{"formula": "InPd2Zr", "case": "(110) slab, ≈9 Å thick, In → Mg substitution at the outermost In sites", "xc": "PBEsol", "density of states within about 0.2 eV of the Fermi energy [states/eV per atom]": 0.681}
{"formula": "Mo2V7", "sg": "C2/m, #12", "case": "(1 0 0) surface plane, 17.9 Å thick layer", "xc": "r²SCAN", "density of states within about 0.2 eV of the Fermi energy [states/eV per atom]": 1.240}
{"formula": "AlGaAu2Ca", "case": "(100) slab, roughly 8 angstroms thick", "xc": "HSE06", "density of states within about 0.2 eV of the Fermi energy [states/eV per atom]": 0.456}
{"formula": "BaSr", "sg": "P-3m1", "case": "(10-10) surface, 3.7 Å film", "xc": "HSE06", "remark": "doubtful", "density of states within about 0.2 eV of the Fermi energy [states/eV per atom]": 1.637}
{"formula": "RuLaGe3", "sg": "I4mm, #107", "case": "(1 0 0) surface plane, 6.6 Å thick layer", "xc": "r²SCAN+SOC", "density of states within about 0.2 eV of the Fermi energy [states/eV per atom]": 0.499}
{"formula": "AlCu2Ag", "sg": "Pmmn, #59", "case": "(1 0 0) surface plane, 12.9 Å thick layer", "xc": "r²SCAN", "density of states within about 0.2 eV of the Fermi energy [states/eV per atom]": 0.368}
{"formula": "Mn5Nb4Zr", "sg": "P4/mmm, #123", "case": "(1 0 1) surface plane, 9.0 Å thick layer", "xc": "r²SCAN", "density of states within about 0.2 eV of the Fermi energy [states/eV per atom]": 0.589, "spin polarization P close to the Fermi level [%]": -8.90, "maximum local spin moment [μB]": 3.874}
{"formula": "Ru4FeIr4", "sg": "I4/mmm", "case": "(110) surface, 11.3 Å film", "xc": "PBEsol", "density of states within about 0.2 eV of the Fermi energy [states/eV per atom]": 1.179, "spin polarization P close to the Fermi level [%]": -4.34, "maximum local spin moment [μB]": 1.985}
{"formula": "Al2WV3C2", "sg": "P3m1, #156", "xc": "SOGGA", "density of states within about 0.2 eV of the Fermi energy [states/eV per atom]": 0.546}
{"formula": "Pd3ScCa2", "sg": "P4/mmm, #123", "case": "(1 0 1) surface plane, 9.6 Å thick layer", "xc": "r²SCAN+SOC", "density of states within about 0.2 eV of the Fermi energy [states/eV per atom]": 0.574}
{"formula": "RuNb2", "sg": "P-3m1, #164", "case": "(11-20) surface plane, 9.0 Å thick layer", "xc": "WC", "density of states within about 0.2 eV of the Fermi energy [states/eV per atom]": 0.911}
{"formula": "Sc4SiSe3", "sg": "I4/mmm", "case": "(100) surface, 13.5 Å film", "xc": "HSE06", "density of states within about 0.2 eV of the Fermi energy [states/eV per atom]": 0.371}